Ta$_2$O$_5$ (Pbam, No. 55) | MACE-MPA-0 (machine-learned potential) (remark: doubtful) | energy relative to the Pmmn structure: 75.55 meV/atom